Calculations on perovskite SrTiO3 with 4 Ba for Sr in 8 formula units (one quasi-random cell, (001) film at -2% biaxial strain, space group P42mc) with r2SCAN+rVV10 (remark: not checked against measurements; for one orientation of the dopants) yield an O contribution to the valence band maximum of 0.99 and a CBM Ti fraction of 0.96.

With r2SCAN+rVV10, we obtain for rutile-structured TiO2 with 2 aluminum substituted for titanium and 1 missing oxygen atom per 16 formula units ((001) epilayer, +2% biaxial strain, most stable atomic arrangement identified, sp. gr. Cm) (remark: not checked against measurements; the rutile cell can't hold a distortion that may lower it) an O contribution to the valence band maximum of 0.97, a CBM Ti fraction of 0.94 and a CBM O fraction of 0.06.

With r2SCAN+rVV10, we obtain for rutile-structured TiO2 with 2 neodymium substituted for titanium and 1 missing oxygen atom per 12 formula units (relaxed to zero stress, lowest-energy configuration sampled, SG P1) (remark: not checked against measurements; the rutile cell is partly reconstructed; the rutile cell can't hold a distortion that may lower it; 4f levels left out) an O contribution to the valence band maximum of 0.97, a CBM Ti fraction of 0.91 and a CBM O fraction of 0.07.

Calculations on Ruddlesden-Popper Ba4Hf3O10 (stress-free, space group I4/mmm) with r2SCAN+rVV10 (remark: not checked against measurements) yield an O contribution to the valence band maximum of 0.99, a CBM Hf fraction of 0.88 and a CBM Ba fraction of 0.08.

Calculations on rutile-structured TiO2 with 2 scandium substituted for titanium and 1 missing oxygen atom per 8 formula units (most stable candidate in the search, (101) layer of P1 symmetry locked in plane to the RuO2 lattice) with r2SCAN+rVV10 (remark: not checked against measurements) yield an O contribution to the valence band maximum of 0.98, a CBM Ti fraction of 0.90 and a CBM O fraction of 0.08.

With r2SCAN+rVV10, we obtain for rutile TiO2 ((111) film strained 50% of the way to the lattice of IrO2, space group C2/m) (remark: not checked against measurements; its symmetry isn't settled) an O contribution to the valence band maximum of 0.98 and a CBM Ti fraction of 0.97.

Calculations on perovskite-phase SrHfO3 with 1 strontium substituted for hafnium and 1 oxygen vacancy for every 8 formula units (relaxed to zero stress, lowest-energy configuration sampled, SG P1) with r2SCAN+rVV10 (remark: not checked against measurements) yield an O contribution to the valence band maximum of 0.89, a Sr contribution to the valence band maximum of 0.07, a Hf contribution to the valence band maximum of 0.05, a CBM Sr fraction of 0.44, a CBM Hf fraction of 0.31 and a CBM O fraction of 0.25.

With r2SCAN+rVV10, we obtain for rutile TiO2 with 1 Nd_Ti and 1 H_i per 8-f.u. cell (relaxed to zero stress, lowest-energy configuration sampled, SG P1) (remark: not checked against measurements; the rutile cell is partly reconstructed; 4f levels left out) an O contribution to the valence band maximum of 0.98, a CBM Ti fraction of 0.94 and a CBM O fraction of 0.05.

Calculations on perovskite CaTiO3 with 1 Ca replaced by Mg in a supercell of 8 formula units (stress-free, space group Pm) with r2SCAN+rVV10 (remark: not checked against measurements) yield an O contribution to the valence band maximum of 0.96, a CBM Ti fraction of 0.94 and a CBM O fraction of 0.05.

Calculations on the perovskite phase of KNbO3 (R3m, stress-free) with r2SCAN+rVV10 (remark: not checked against measurements; one mode may be slightly unstable) yield an O contribution to the valence band maximum of 1, a CBM Nb fraction of 0.84 and a CBM O fraction of 0.15.

Calculations on rutile TiO2 with 2 Sr for Ti and 2 O vacancies in 8 formula units (lowest arrangement found, stress-free, space group P1) with r2SCAN+rVV10 (remark: not checked against measurements; the rutile cell is probably only metastable; the rutile cell is partly reconstructed; functionals give different forms of the rutile cell) yield an O contribution to the valence band maximum of 0.94, a Ti contribution to the valence band maximum of 0.06, a CBM Ti fraction of 0.93 and a CBM O fraction of 0.06.

Calculations on rutile TiO2 ((100) film at -3% biaxial strain, space group Pnnm) with r2SCAN+rVV10 (remark: not checked against measurements) yield an O contribution to the valence band maximum of 0.92, a Ti contribution to the valence band maximum of 0.08, a CBM Ti fraction of 0.95 and a CBM O fraction of 0.05.

Calculations on a SrTiO3/BaZrO3 superlattice (perovskite structure, (110) orientation) (2 cation planes alternating with 2, P2 cell under zero external stress) with r2SCAN+rVV10 (remark: not checked against measurements; its symmetry isn't settled) yield an O contribution to the valence band maximum of 0.99, a CBM Ti fraction of 0.80 and a CBM Zr fraction of 0.13.

With r2SCAN+rVV10, we obtain for anatase-phase TiO2 with 2 In substituted for Ti and 2 Li inserted interstitially in a cell of 8 formula units (relaxed to zero stress, lowest-energy configuration sampled, SG P1) (remark: not checked against measurements) an O contribution to the valence band maximum of 0.95, a CBM Ti fraction of 0.92 and a CBM O fraction of 0.08.

Calculations on perovskite SrTiO3 with 2 Nb for Ti and 1 Sr vacancy in 8 formula units (lowest arrangement found, stress-free, space group P2) with r2SCAN+rVV10 (remark: not checked against measurements) yield an O contribution to the valence band maximum of 0.98, a CBM Ti fraction of 0.66 and a CBM Nb fraction of 0.28.

Calculations on indium-doped TiO2 anatase (2 In in place of titanium and 1 vacant oxygen site in 16 formula units) (most stable configuration found, stress-free, Pm symmetry) with r2SCAN+rVV10 (remark: not checked against measurements) yield an O contribution to the valence band maximum of 0.95 and a CBM Ti fraction of 0.98.

Calculations on perovskite SrTiO3 with 1 Na for Sr and 1 F for O in 4 formula units (lowest arrangement found, stress-free, space group Cm) with r2SCAN+rVV10 (remark: not checked against measurements) yield an O contribution to the valence band maximum of 0.98 and a CBM Ti fraction of 0.95.

With r2SCAN+rVV10, we obtain for perovskite-phase BaTiO3 with 1 barium substituted for titanium and 1 oxygen vacancy for every 8 formula units (most stable configuration found, cell and ions fully relaxed, Cm symmetry) (remark: not checked against measurements) an O contribution to the valence band maximum of 0.99 and a CBM Ti fraction of 0.95.

Calculations on the perovskite phase of SrTiO3 (P1 film in (110) orientation, strained +0.5% along both in-plane directions) with r2SCAN+rVV10 (remark: not checked against measurements; its symmetry isn't settled) yield an O contribution to the valence band maximum of 0.98 and a CBM Ti fraction of 0.94.

Calculations on a periodic (100) heterostructure of rutile-structured TiO2 and SiO2 (1 + 3 cation planes per period, cell relaxed to zero stress, P2/m) with r2SCAN+rVV10 (remark: not checked against measurements) yield an O contribution to the valence band maximum of 0.99, a CBM Ti fraction of 0.81, a CBM O fraction of 0.14 and a CBM Si fraction of 0.05.

Calculations on a (001) superlattice of rutile TiO2 and ZrO2 (7 and 1 cation planes in turn, stress-free, space group Pmna) with r2SCAN+rVV10 (remark: not checked against measurements) yield an O contribution to the valence band maximum of 0.97 and a CBM Ti fraction of 0.95.

Calculations on perovskite SrTiO3 with 1 Ti replaced by Si in a supercell of 8 formula units (R-3, stress-free) with r2SCAN+rVV10 (remark: not checked against measurements) yield an O contribution to the valence band maximum of 0.98 and a CBM Ti fraction of 0.95.

With r2SCAN+rVV10, we obtain for perovskite SrTiO3 with 1 Ti replaced by Ge in a supercell of 4 formula units (P4/m, stress-free) (remark: not checked against measurements) an O contribution to the valence band maximum of 0.99 and a CBM Ti fraction of 0.96.

Calculations on a SrTiO3/LaAlO3 superlattice (perovskite structure, (110) orientation) (3 and 1 cation planes in turn, stress-free, space group Pmma) with r2SCAN+rVV10 (remark: not checked against measurements) yield an O contribution to the valence band maximum of 0.96, a CBM Ti fraction of 0.90 and a CBM O fraction of 0.06.